DFT results

| Crystal | System | Method | Remark | Result |
|---|---|---|---|---|
| regular Si-Si bond with added NH near the interface of SiO2 on Si0.75Ge0.25(001) strained to Si | 1.6 Å from interface 1 on the Si₀.₇₅Ge₀.₂₅ side | HISS | one site in one model; a lower structure may be missing; not checked against measurements | passivation reaction energy (negative if exothermic) exchanging atoms with N2 molecules and H2 molecules (Fermi level at mid-gap of Si0.75Ge0.25) -1.40 eV; passivation reaction energy (negative if exothermic) from NH3, releasing H2 (Fermi level at mid-gap of Si0.75Ge0.25) -0.17 eV |
| Si dangling bond (backed by two Si and one O) with added NH2 near the interface of HfO2/SiO2 on Si(001) | depth 0.5 Å in the Si, lower (001) face against SiO₂, interface 4 | r²SCAN | one site in one model; the site was built around H, so may be tight; a lower structure may be missing; its depth differs with its charge; not checked against measurements | passivation reaction energy (negative if exothermic) exchanging atoms with N2 molecules and H2 molecules (Fermi level at mid-gap of Si) -2.81 eV; passivation reaction energy (negative if exothermic) from NH3, releasing 1/2 H2 (Fermi level at mid-gap of Si) -1.82 eV |